Computed values

intermetallic Ta2Fe7 (Fmmm, orthorhombic) was studied in r2SCAN, where its lowest formation energy of an AB + BA antisite defect pair equals 1.60 eV.
the strontium aluminum antimonide Sr3AlSb3 (Cmce, orthorhombic) (elements: metals) was studied in LDA (remark: another defect is cheaper), where its lowest formation energy of an AB + BA antisite defect pair equals 2.79 eV.
CaPdAl (Pbcm) was studied in r2SCAN, where its lowest formation energy of an AB + BA antisite defect pair equals 1.17 eV.
Within r2SCAN, the niobium nickel germanide NbNiGe (Pnma, orthorhombic) is found to have a lowest formation energy of an AB + BA antisite defect pair of 2.31 eV.
Within r2SCAN, MnP-type rhodium silicide is found to have a lowest formation energy of an AB + BA antisite defect pair of 3.96 eV.
intermetallic NbRh7 (Fm-3m, cubic) was studied in r2SCAN, where its lowest formation energy of an AB + BA antisite defect pair equals -0.02 eV.
Within HSE06, KCuThS3 (Cmcm) (remark: another defect is cheaper) is found to have a lowest formation energy of an AB + BA antisite defect pair of 2.77 eV.
L21 ScCu2Ga was studied in r2SCAN, where its lowest formation energy of an AB + BA antisite defect pair equals 0.93 eV.
Within r2SCAN+rVV10, the mercury beryllium telluride Hg2BeTe3 (Cc, monoclinic) (elements: metals) is found to have a lowest formation energy of an AB + BA antisite defect pair of 0.24 eV.
Cu2BeGeS4 (I-4) (elements: metals) was studied in HSE06, where its lowest formation energy of an AB + BA antisite defect pair equals 0.67 eV.
Within r2SCAN, In2TeSe (P-6m2, hexagonal) is found to have a lowest formation energy of an AB + BA antisite defect pair of 1.98 eV.
Within PBEsol, Cr3Si-type Mo3Sn (elements: metals) is found to have a lowest formation energy of an AB + BA antisite defect pair of 2.50 eV.
Within r2SCAN, the yttrium zirconium oxide Y2ZrO5 (Pnma, orthorhombic) is found to have a lowest formation energy of an AB + BA antisite defect pair of 1.20 eV.
the silver magnesium telluride Ag2MgTe2 (P-3m1, trigonal) (elements: metals) was studied in r2SCAN+rVV10, where its lowest formation energy of an AB + BA antisite defect pair equals 0.46 eV.
FeB2 (Pnma) was studied in r2SCAN+rVV10, where its lowest formation energy of an AB + BA antisite defect pair equals 4.62 eV.
Within r2SCAN, intermetallic La2Y3Ru2 (C2/m, monoclinic) is found to have a lowest formation energy of an AB + BA antisite defect pair of 0.09 eV.